Simulation summary

| crystal | space group | theory | volume per atom [Å³/atom] |
|---|---|---|---|
| Zr9Cr4Fe | P63/mmc | r2SCAN meta-GGA | 20.1 |